Simulation summary

fluorinated (-111) facet of m-HfO2 (θ_F = 18.3 nm⁻²), surface Hf atom (bonded to 4 F and 4 O, and to N of the adsorbate; 2.5 Å below the adsorbate-free surface's top heavy atom) beside intact adsorbed benzotriazole, adsorbate coverage of 0.76 per nm² | r2SCAN ΔSCF on r2SCAN+rVV10 geometries (remark: its lab check passed, but had no case like this; the surface is metastable, as it has a lower form; its calibration, in a metal, may not carry over; a bond of the surface opens; less sure for a transition metal in a compound) | Hf 4f7/2 core-level binding energy (CLBE, from the surface's pre-adsorption vacuum level, aligned to one measured peak): 24.86 eV